| crystal | symmetry | system | theory | remark | result |
|---|---|---|---|---|---|
| Zn4YCd | P6/mmm, #191 | - | optPBE-vdW | - | energy of formation -0.27 eV per atom |
| WSrRa2O6 | C2/m, #12 | - | PBEsol | - | theoretical smallest direct gap 2.906 eV |
| Tl2PdCl3Br | Amm2 | - | rVV10 | - | energy of formation -0.93 eV per atom |
| CuIr2Ag | P4/mmm, #123 | - | LDA | - | density of states within about 0.2 eV of the Fermi level 1.477 states/eV per atom; mean Fermi velocity 3.217 10⁵ m/s |
| NbVC | R3m, #160 | - | HSE06 | without LO-TO splitting | top optical phonon 677 cm⁻¹ |
| TeN2 | Fd-3m, #227 | constrained to the WN2 lattice | r2SCAN | - | lowest optical phonon at the zone centre (negative if imaginary) -252.8 cm⁻¹ |
| Ga2ScZr6P3 | C2/m, #12 | - | PBEsol | - | elastic Debye temperature 296.0 K |
| Mo4Se3 | R-3m, #166 | - | LDA | without LO-TO splitting | top optical phonon 344 cm⁻¹ |
| CaAs2S4 | R-3m, #166 | - | rev-vdW-DF2 | - | energy of formation -0.74 eV per atom |
| VMo2Si6 | C222, #21 | - | LDA | - | density of states within about 0.2 eV of the Fermi level 0.319 states/eV per atom |
| CuPdRhZr | Pmmm, #47 | - | PBEsol | - | density of states within about 0.2 eV of the Fermi level 0.206 states/eV per atom; mean Fermi velocity 3.995 10⁵ m/s; shear modulus (Hill average) 88.18 GPa; Young's modulus (Hill average) 229.7 GPa; Drude plasma energy (mean over directions) 2.872 eV; resistivity times mean free path, ρλ (mean over directions) 35.97 10⁻¹⁶ Ω m² |
| MoWSiGe3 | Cm, #8 | -1% uniaxial deformation along [100] | HSEsol | - | theoretical band gap 0.00 eV |